Computed values

| Compound | Symmetry | Theory | Remark | Result |
|---|---|---|---|---|
| the gas-phase dissociation TiF(OH)⁺ → Ti(OH)⁺ + F | - | ωB97M-V//ωB97X-D3(BJ) | not checked against measurements | D(0 K) 5.66 eV |
| V | Im-3m | RPBE | not checked against measurements | squared intraband plasma frequency in energy units, ħ²ω_p² 61.7 eV² |